First-principles data

| compound | symmetry | system | theory | remark | H adsorption energy (RPBE) [eV] |
|---|---|---|---|---|---|
| Pd₂PTe₃ | P3̄m1 | (0001) surface plane | RPBE | - | -0.53 |
| HgCd4S5 | R3m | (11-20) surface | RPBE | relaxed again to a volume 11% larger than its try's | 0.54 |